{"compound": "V_Ga near the interface of Al2O3 on Ga-terminated GaAs(001)", "system": "0.1 Å deep in GaAs, measured from interface 1 (upper cation-terminated (001) face of GaAs against Al2O3), 2 As + 3 O neighbours", "method": "HSE06", "remark": "one site in one model; the defect moves or rebonds away from this site", "net spin moment (charge state +1) [μB]": 0.00, "shortest distance across the vacancy, O-As (charge state +1) [Å]": 1.81}
{"compound": "oxygen-vacancy–nitrogen complex near the interface of m-HfO2(001) grown on a-SiO2", "system": "m-HfO2 side of interface 1, defect-interface separation 1.5 Å", "method": "HSE06", "remark": "one site in one model", "net spin moment (charge state +2) [μB]": 1, "length of the N atom's shortest bond, to O (charge state +2) [Å]": 1.331, "intrinsic atomic orbital (IAO) charge of the N atom (charge state +2) [e]": -0.37, "largest Hirshfeld spin of one atom, on N (charge state +2) [μB]": 0.53}
{"compound": "interstitial H near the interface of nitrided SiO2 on the polar faces of 4H-SiC", "system": "0.3 Å into the amorphous SiO2 from interface 2, the C face, (000-1), of 4H-SiC against nitrided SiO2, bonded to 1 N at charge +1, bonded to 1 C at charge -1", "method": "HSE06", "remark": "one site in one model; its rebonding leaves an atom further out short of a bond", "net spin moment (charge state -1) [μB]": 0.00, "length of the H atom's shortest bond, to C (charge state -1) [Å]": 1.092, "intrinsic atomic orbital (IAO) charge of the H atom (charge state -1) [e]": 0.20}
{"compound": "As vacancy near the interface of Al2O3 on As-terminated In0.5Ga0.5As(001)", "system": "distance into In0.5Ga0.5As from interface 1 of 6.8 Å, interface 1 being the upper (001) face of In0.5Ga0.5As with As termination, against Al2O3, neighbours 2 Ga + 2 In", "method": "HSE06", "remark": "one site in one model", "net spin moment (charge state +2) [μB]": 1, "shortest distance across the vacancy, In-In (charge state +2) [Å]": 3.90, "largest Hirshfeld spin of one atom, on In (charge state +2) [μB]": 0.28}
{"compound": "one Br atom on free-standing monolayer 1H-MoS2 with O in place of one S of the upper face", "system": "at the transition state for passing through", "method": "HSE06-D3(BJ) on r2SCAN+rVV10 geometries", "remark": "bonds of the sheet break open; new bonds form within the sheet", "net spin moment [μB]": 1, "size of the largest atomic moment that opposes the main one (in its PAW sphere) [μB]": 0.67, "size of the largest atomic moment (in its PAW sphere) [μB]": 0.70, "calculated gap between the filled and empty levels at Γ (in a periodic sheet of 81 atoms) [eV]": 0.72}
{"compound": "interstitial H near the interface of amorphous Al2O3 on ZnO(11-20)", "system": "5.5 Å from interface 1 on the ZnO side, binds 1 O when charged +1 and 3 Zn when charged -1", "method": "HSE06", "remark": "one site in one model", "net spin moment (charge state 0) [μB]": 1, "intrinsic atomic orbital (IAO) charge of the H atom (charge state 0) [e]": -0.17, "largest Hirshfeld spin of one atom, on H (charge state 0) [μB]": 0.38}
{"compound": "one H atom on free-standing monolayer h-BN, Stone–Wales defected", "system": "site reached on arriving from above, the relaxed defect's two sides being inequivalent and one designated upper", "method": "HSE06-D3(BJ) on r2SCAN+rVV10 geometries", "remark": "the atom heals the defect", "net spin moment [μB]": 1, "calculated gap between the filled and empty levels at Γ (in a periodic sheet of 72 atoms) [eV]": 2.01}
{"compound": "Ga dangling bond with three N back-bonds and added SH near the Si3N4 interface on the polar faces of GaN", "system": "at a depth of 0.6 Å in GaN, measured from interface 1 between its Ga face (0001) and Si3N4", "method": "HSE06", "remark": "one site in one model", "net spin moment (charge state 0) [μB]": 0.00}